First-principles data

Q: What does PBEsol on rescaled r2SCAN geometries give for B bound to the N vacancy in TiAlN2 (I4_1/amd) (remark: not checked against measurements)?
A: The log₁₀(N_vac/N_host) for a trapped B fraction of 0.5 at T = 100 °C is -68.3, the log₁₀(N_vac/N_host) for a trapped B fraction of 0.5 at T = 400 °C is -37.8 and the log₁₀(N_vac/N_host) for a trapped B fraction of 0.5 at T = 800 °C is -23.6.